Computed values

formula; system; theory; remark; dissociation energy into adsorbed 4-atom and 2-atom clusters [eV]
a 6-atom Co cluster on bare RuAl(110); lowest form found, unreacted with the surface; PBEsol; "the same calculation in r2SCAN+rVV10 missed its lab check; a larger cell may hold a lower, longer shape"; 1.11